Q: What does r2SCAN give for orthorhombic LaY$_{2}$Al [Immm, #71]?
A: The electrons per atom (filled shells, Al 3p) is 2.2 and the band centre from the Fermi level (filled shells, Al 3p) is -1.59 eV.

Q: What does r2SCAN give for cubic Y$_{6}$Pt$_{13}$Al$_{4}$ [Im$\bar{3}$m, #229]?
A: The electrons per atom (filled shells, Y 4d) is 2.0, the band centre from the Fermi level (filled shells, Y 4d) is -3.27 eV, the electrons per atom (filled shells, Pt 5d) is 9.0, the band centre from the Fermi level (filled shells, Pt 5d) is -3.76 eV, the electrons per atom (filled shells, Al 3p) is 2.2 and the band centre from the Fermi level (filled shells, Al 3p) is -4.05 eV.

Q: What does r2SCAN give for tetragonal Sc$_{2}$TiIr$_{5}$B$_{2}$ [P4/mbm, #127]?
A: The electrons per atom (filled shells, Sc 3d) is 1.8, the band centre from the Fermi level (filled shells, Sc 3d) is -3.33 eV, the electrons per atom (filled shells, Ti 3d) is 2.8, the band centre from the Fermi level (filled shells, Ti 3d) is -3.21 eV, the electrons per atom (filled shells, Ir 5d) is 7.9 and the band centre from the Fermi level (filled shells, Ir 5d) is -3.90 eV.

Task: estimate the r2SCAN result for YGa2Sn2 [Cmcm].
Answer: electrons per atom (filled shells, Y 4d) 2.2, band centre from the Fermi level (filled shells, Y 4d) -2.73 eV, electrons per atom (filled shells, Ga 4s) 1.2, band centre from the Fermi level (filled shells, Ga 4s) -6.01 eV, electrons per atom (filled shells, Ga 4p) 2.0 and band centre from the Fermi level (filled shells, Ga 4p) -4.31 eV

Q: What does r2SCAN+U give for Cu2Fe5(PO4)6 [P-1]?
A: The electrons per atom (filled shells, Cu 3d) is 9.2, the band centre from the valence band top (filled shells, Cu 3d) is -2.64 eV, the electrons per atom (filled shells, Fe 3d) is 5.7, the band centre from the valence band top (filled shells, Fe 3d) is -6.41 eV, the electrons per atom (filled shells, P 3p) is 1.0 and the band centre from the valence band top (filled shells, P 3p) is -6.73 eV.

Q: What does r2SCAN give for CaNi2Zn9 [P6/mmm]?
A: The electrons per atom (filled shells, Ni 3d) is 9.1, the band centre from the Fermi level (filled shells, Ni 3d) is -1.71 eV, the electrons per atom (filled shells, Zn 3d) is 10 and the band centre from the Fermi level (filled shells, Zn 3d) is -7.36 eV.

Task: estimate the r2SCAN+rVV10 result for monoclinic BiAsN [C2/m, #12].
Answer: electrons per atom (filled shells, As 4p) 3.5, band centre from the valence band top (filled shells, As 4p) -2.52 eV, electrons per atom (filled shells, N 2p) 3.0 and band centre from the valence band top (filled shells, N 2p) -8.03 eV

Q: What does r2SCAN give for orthorhombic Sr$_{2}$AgZn$_{5}$ [Cmcm, #63]?
A: The electrons per atom (filled shells, Ag 4d) is 9.9, the band centre from the Fermi level (filled shells, Ag 4d) is -5.05 eV, the electrons per atom (filled shells, Zn 3d) is 10 and the band centre from the Fermi level (filled shells, Zn 3d) is -7.37 eV.